First-principles data

| Formula | Symmetry | Case | Method | Remark | Result |
|---|---|---|---|---|---|
| Sr₂SiSe₅ | Cm | - | HISS | - | calculated band gap Eg 2.17 eV |
| C4Te6 | P21/c | - | rVV10 | - | mass per unit volume 4.912 g cm⁻³; mean NN distance 1.936 Å; lattice parameter c 11.39 Å; mean radius of the first coordination shell around the tellurium site 2.108 Å |
| AgInSO5 | C2/c | - | DFT (PBEsol) | - | volume per atom 13.3 A^3/atom |
| ordered In₀.₅Al₀.₅Ge | P4/mmm | - | DFT-LDA | - | volume per atom 19.6 A^3/atom |
| TiGe₂O₆ | P3̄1m | - | RPA@r2SCAN | - | heat of formation -2.25 eV atom⁻¹ |
| CaZn2Al | R-3m | - | DFT (PBEsol) | - | directionally averaged resistivity–mean free path product 11.44 10⁻¹⁶ Ω m²; in-plane ρ0 × λ (⊥ c) 10.03 10⁻¹⁶ Ω m²; ρ0λ along c 15.94 10⁻¹⁶ Ω m²; Poisson's ratio from the Hill-averaged bulk and shear moduli 0.266; polycrystalline longitudinal elastic wave velocity vl 4.701 km s⁻¹; aggregate shear-wave velocity VS 2.656 km s⁻¹ |
| ordered Mg₀.₅Hg₀.₅S | P4̄m2 | - | PET-OMat-S (machine-learned potential) | - | heat of formation -0.77 eV atom⁻¹ |
| HfZr₃O | Pm3̄m | - | BEEF-vdW | - | heat of formation -1.10 eV atom⁻¹ |
| Fe₂CoIr₆ | P3̄1m | - | PBEsol+DMFT | - | maximum long-time d-shell magnetic moment in the paramagnetic phase 1.956 Bohr magnetons; largest instantaneous d-shell moment m_inst 2.475 Bohr magnetons; mass enhancement factor 2.614 |
| Hf2GaSb3 | P-4m2 | at 3 GPa | rSCAN | - | DOS near EF (about ±0.2 eV) 0.330 states/eV per atom |
| In3BP3Sb | Amm2 | - | TM | - | calculated band gap Eg 0.38 eV |
| Zr2O | P-3m1 | - | DFT (PBEsol) | - | DOS near EF (about ±0.2 eV) 0.334 states/eV per atom; mean Fermi velocity ⟨vF⟩ 4.569 10⁵ m/s |
| SrCdSn₂O₆ | R3 | - | DFT (PBEsol) | - | direction-averaged optical dielectric constant 4.460; static refractive index n(0) averaged over directions 2.112; optical birefringence (extraordinary minus ordinary) -0.062 |
| CsBeAs | C2/m | - | GW (G0W0@PBE) | - | calculated band gap Eg 2.46 eV |
| CaAlAg₄ | F4̄3m | - | DFT-LDA | - | DOS near EF (about ±0.2 eV) 0.475 states/eV per atom |
| Mg₂Sn₃PbAs₄ | Pm | - | DFT (r2SCAN) | - | volume per atom 24.9 A^3/atom |
| PtPdAgIn | Cmm2 | - | optB88-vdW | - | DOS near EF (about ±0.4 eV) 0.296 states/eV per atom |
| Au₂SnSb | R3̄m | - | DFT (r2SCAN) | - | heat of formation -0.05 eV atom⁻¹ |
| TlInSe₂O₆F₂ | Pm | - | DFT-LDA | - | heat of formation -1.29 eV atom⁻¹ |
| ScSbO₄ | C2/m | - | r2SCANh+SOC | - | calculated band gap Eg 4.52 eV |
| SrZrN₂ | R3̄m | - | DFT (r2SCAN) | - | heat of formation -1.61 eV atom⁻¹ |
| CdPbSnS₃ | Pmn2₁ | - | HLE16 | - | direction-averaged optical dielectric constant 9.257; static refractive index n(0) averaged over directions 3.042 |
| Pb₄SnS₄Se | R3̄m | +2% (0001) biaxial strain | vdW-DF-cx | - | volume per atom 26.4 A^3/atom |
| MgY₄Se₇ | Cm | uniaxial [010] strain of +3%, laterally clamped | DFT (PBEsol) | doubtful | low-frequency dielectric constant 21.7 |
| trirutile ZnTa₂O₆ | - | - | DFT (r2SCAN) | doubtful | electron band mass 1.45 m_e |
| Co₂HfSi₂ | I4/mmm | +2% biaxial strain parallel to (110), zero out-of-plane strain | WC | - | DOS near EF (about ±0.2 eV) 0.527 states/eV per atom |
| TaB3 | C2/m | - | r2SCAN+rVV10 | - | heat of formation -0.47 eV atom⁻¹ |
| NbF₄ | I4/mmm | ε_[100] = -2%, uniaxial | r2SCAN+rVV10 | - | calculated band gap Eg 0.00 eV |
| ordered Mg₀.₈Zn₀.₂O | I4/m | +1.5% (100) biaxial strain | DFT (r2SCAN) | - | volume per atom 9.5 A^3/atom |
| ordered Rb₀.₅K₀.₅CdAs | P3̄m1 | - | HSE12 | - | calculated band gap Eg 0.73 eV |
| ordered Cs₀.₅K₀.₅AgO₂ | C2 | -2% (001) biaxial strain | r2SCAN+D3(BJ) | - | minimum optical phonon frequency ω_min at the Γ point (imaginary modes negative) 56.35 1/cm; direction-averaged optical dielectric constant 3.856; static refractive index n(0) averaged over directions 1.964 |
| Hf₂TiVN | P4/mmm | - | DFT (PBEsol) | - | elastic stiffness constant C33 299.0 GPa; elastic stiffness constant C44 102.3 GPa; intraband plasma frequency ωp (isotropic average) 4.005 eV; basal-plane Drude plasma energy ħω_p 3.995 eV; Drude plasma energy ħω_p along the c axis 4.023 eV; directionally averaged resistivity–mean free path product 10.71 10⁻¹⁶ Ω m² |